First-principles data

Q: What does rev-vdW-DF2 give for Al/Cu-terminated θ-CuAl₂(101) with adsorbed cyclo[CCCH₂CHCHCHCHCH]?
A: The closest C(ads)–Al(surf) contact is 2.02 angstrom, the closest C(ads)–Cu(surf) contact is 2.15 angstrom and the length of the longest C-C bond within the adsorbed species is 1.54 angstrom.

Task: estimate the rev-vdW-DF2 result for adsorbed CH₃NC(CH₃)NCH on Al-terminated NiAl(100).
Answer: closest C(ads)–Al(surf) contact 2.01 angstrom, closest N(ads)–Al(surf) contact 1.97 angstrom, longest C–N bond in the adsorbed species 1.50 angstrom and d(C–C) in the adsorbate 1.49 angstrom